Within the study of a defect (r2SCAN+rVV10, against HSE06's band edges), a Sb atom occupying a Te lattice site (SbTe) in KNaTe (Pnma, No. 62) is found to have a defect formation energy at mid-gap under the most favorable growth conditions of 0.72 eV. An As atom occupying a S lattice site (AsS) in AgHg₂BS₄ (Pmn2₁, No. 31) was studied in the study of a defect (r2SCAN, against HSE06's band edges), where its defect formation energy at mid-gap under the most favorable growth conditions equals 0.99 eV and its E_form (lowest-energy defect site, midgap EF, growth conditions favouring the defect) equals 0.99 eV. A C atom occupying a N lattice site (CN) in alpha-silicon nitride was studied in the study of a defect (r2SCAN, against HSE06's band edges), where its defect formation energy at mid-gap under the most favorable growth conditions equals 1.27 eV. Within the study of a defect (r2SCAN, against HSE06's band edges), a N atom occupying an O lattice site (NO) in δ′-strontium metasilicate is found to have a defect formation energy at mid-gap under the most favorable growth conditions of 1.24 eV. Within the study of a defect (r2SCAN, against HSE06's band edges), Ca on Sc's site in Sc2S3 (Fddd) is found to have a defect formation energy at mid-gap under the most favorable growth conditions of 0.70 eV. Within the study of a defect (r2SCAN, against HSE06's band edges), a Cu atom occupying a Zn lattice site (CuZn) in 15R-zinc sulfide is found to have a defect formation energy at mid-gap under the most favorable growth conditions of 0.04 eV. A Pd atom occupying an In lattice site (PdIn) in β-indium monoselenide was studied in the study of a defect (r2SCAN+rVV10, against HSE06's band edges), where its defect formation energy at mid-gap under the most favorable growth conditions equals 2.16 eV. Cu at an interstitial site (Cuᵢ) in X2-scandium oxyorthosilicate was studied in the study of a defect (r2SCAN, against HSE06's band edges), where its defect formation energy at mid-gap under the most favorable growth conditions equals 2.00 eV and its formation energy of interstitial Cu at mid-gap, referenced to elemental Cu equals 2.00 eV. A vanadium atom occupying a Ti lattice site in Ti₃SnO₈ (Immm, No. 71) was studied in the study of a defect (r2SCAN, against HSE06's band edges), where its defect formation energy at mid-gap under the most favorable growth conditions equals -0.11 eV and its E_form (lowest-energy defect site, midgap EF, growth conditions favouring the defect) equals -0.14 eV. Cl at an interstitial site (Clᵢ) in Al₂SnO₄ (Ama2, No. 40) was studied in the study of a defect (r2SCAN, against HSE06's band edges, with one trapped carrier's self-interaction removed), where its defect formation energy at mid-gap under the most favorable growth conditions equals 1.79 eV and its interstitial formation energy at mid-gap (elemental reference) equals 0.07 eV. A Ge atom occupying an As lattice site (GeAs) in ordered Mg₀.₅Zn₀.₅SiAs₂ (I4̄, No. 82) was studied in the study of a defect (r2SCAN, against HSE06's band edges), where its defect formation energy at mid-gap under the most favorable growth conditions equals 1.06 eV. Within the study of a defect (r2SCAN, against HSE06's band edges), interstitial P in ZnHfN2 (P3m1) is found to have a defect formation energy at mid-gap under the most favorable growth conditions of 5.12 eV and an interstitial formation energy at mid-gap (elemental reference) of 3.31 eV. Ta at an interstitial site (Taᵢ) in ordered In₁.₅Al₀.₅O₃ (R3̄, No. 148) was studied in the study of a defect (r2SCAN, against HSE06's band edges), where its defect formation energy at mid-gap under the most favorable growth conditions equals 2.00 eV and its interstitial formation energy at mid-gap (elemental reference) equals -1.50 eV. Within the study of a defect (r2SCAN, against HSE06's band edges, with one trapped carrier's self-interaction removed), a Ca atom occupying a Sc lattice site (CaSc) in Sc₂Ti₂O₇ (C2/m, No. 12) is found to have a defect formation energy at mid-gap under the most favorable growth conditions of 0.71 eV and an E_form (lowest-energy defect site, midgap EF, growth conditions favouring the defect) of 0.71 eV. Within the study of a defect (r2SCAN+rVV10, against HSE06's band edges), H at an interstitial site (Hᵢ) in Ba₃In₂Sb₄ (Pnnm, No. 58) is found to have a defect formation energy at mid-gap under the most favorable growth conditions of 1.19 eV. Interstitial F in MgMo2O7 (P21/c) was studied in the study of a defect (r2SCAN, against HSE06's band edges), where its defect formation energy at mid-gap under the most favorable growth conditions equals 1.73 eV and its interstitial formation energy at mid-gap (elemental reference) equals -1.23 eV. H at an interstitial site (Hᵢ) in alacranite (As₈S₉) was studied in the study of a defect (r2SCAN+rVV10, against HSE06's band edges), where its defect formation energy at mid-gap under the most favorable growth conditions equals 1.40 eV. H at an interstitial site (Hᵢ) in magnesium boron nitride (P6₃/mmc, No. 194) was studied in the study of a defect (r2SCAN, against HSE06's band edges), where its defect formation energy at mid-gap under the most favorable growth conditions equals 0.31 eV. Within the study of a defect (r2SCAN, against HSE06's band edges), a Cu atom occupying a Mg lattice site (CuMg) in ordered Mg₀.₇₅Cd₀.₂₅S (P4̄3m, No. 215) is found to have a defect formation energy at mid-gap under the most favorable growth conditions of 0.78 eV. Within the study of a defect (r2SCAN, against HSE06's band edges), a Mo atom occupying a P lattice site (MoP) in beta-zinc diphosphide (P2₁/c, No. 14) is found to have a defect formation energy at mid-gap under the most favorable growth conditions of 4.15 eV. Interstitial Li in Zr5Ti7O24 (Pc) was studied in the study of a defect (r2SCAN, against HSE06's band edges, with one trapped carrier's self-interaction removed), where its defect formation energy at mid-gap under the most favorable growth conditions equals -0.55 eV and its interstitial formation energy at mid-gap (elemental reference) equals -2.30 eV. A Ge atom occupying an As lattice site (GeAs) in Ba₃TaAs₃O (Pnma, No. 62) was studied in the study of a defect (r2SCAN+rVV10, against HSE06's band edges, with one trapped carrier's self-interaction removed), where its defect formation energy at mid-gap under the most favorable growth conditions equals 1.13 eV and its E_form (lowest-energy defect site, midgap EF, growth conditions favouring the defect) equals 1.13 eV. A Cr atom occupying a Sn lattice site (CrSn) in ordered Mg₀.₅Cd₀.₅SnAs₂ (I4̄, No. 82) was studied in the study of a defect (r2SCAN+rVV10, against HSE06's band edges), where its defect formation energy at mid-gap under the most favorable growth conditions equals 1.54 eV and its E_form (lowest-energy defect site, midgap EF, growth conditions favouring the defect) equals 1.54 eV. A Ga atom occupying a Ti lattice site (GaTi) in Zr₂TiO₆ (P4₂/mnm, No. 136) was studied in the study of a defect (r2SCAN, against HSE06's band edges, with one trapped carrier's self-interaction removed), where its defect formation energy at mid-gap under the most favorable growth conditions equals 0.36 eV. H at an interstitial site (Hᵢ) in Ba₃Si₂As₄ (C2/c, No. 15) was studied in the study of a defect (r2SCAN, against HSE06's band edges), where its defect formation energy at mid-gap under the most favorable growth conditions equals 1.11 eV. A Sb atom occupying a Sn lattice site (SbSn) in La₃SnO₆ (R3̄, No. 148) was studied in the study of a defect (r2SCAN, against HSE06's band edges), where its defect formation energy at mid-gap under the most favorable growth conditions equals 0.52 eV. Se at an interstitial site (Seᵢ) in Ag₃Sn₂Ge₃P₆ (I4̄3m, No. 217) was studied in the study of a defect (r2SCAN, against HSE06's band edges), where its defect formation energy at mid-gap under the most favorable growth conditions equals 1.35 eV and its interstitial formation energy at mid-gap (elemental reference) equals 0.58 eV. Within the study of a defect (r2SCAN, against HSE06's band edges), a Sb atom occupying a S lattice site (SbS) in Cu₂ZnIn₂S₅ (Cm, No. 8) is found to have a defect formation energy at mid-gap under the most favorable growth conditions of 1.19 eV. Zr vacancy in ZrSiO4 (I41/amd) was studied in the study of a defect (r2SCAN, against HSE06's band edges, with one trapped carrier's self-interaction removed), where its defect formation energy at mid-gap under the most favorable growth conditions equals 4.78 eV. K on La's site in LaMo2SbO9 (C2/c) was studied in the study of a defect (r2SCAN, against HSE06's band edges, with one trapped carrier's self-interaction removed), where its defect formation energy at mid-gap under the most favorable growth conditions equals 2.10 eV. Within the study of a defect (r2SCAN, against HSE06's band edges), an O interstitial (Oᵢ) in ZrSi₂O₆ (C2/c, No. 15) is found to have a defect formation energy at mid-gap under the most favorable growth conditions of 2.72 eV and an interstitial formation energy at mid-gap (elemental reference) of 1.62 eV. Within the study of a defect (r2SCAN, against HSE06's band edges, with one trapped carrier's self-interaction removed), a Ga atom occupying a Ge lattice site (GaGe) in BaGeN₂ (Pbca, No. 61) is found to have a defect formation energy at mid-gap under the most favorable growth conditions of 0.37 eV.